monoclinic HfO2 in P21/c, interstitial Ag by DD-RSH-CAM (remark: a further charge may be stable; a lower state may be missing; the carriers may be the host's own; this method missed its lab check) => highest stable charge 3 e, lowest stable charge -1 e
amorphous oxide with a metal composition of In:Ga:Zn = 1:1:2, O atom (of a hydroxyl; neighbours Zn at 2.05 Å (which has 5 O), Zn at 2.06 Å (4 O), In at 2.37 Å (5 O); H at 0.966 Å; 0.97 Å from the defect) at interstitial H (charge +1; as a hydroxyl; nearest metals Zn at 2.5 Å, Zn at 2.6 Å, In at 2.8 Å, Zn at 2.8 Å and Zn at 2.9 Å) by HSE06 on r²SCAN geometries (remark: such values missed their lab check; a learned potential made the glass) => quadrupole coupling C_Q of ¹⁷O -6.81 MHz, field-gradient asymmetry η 0.25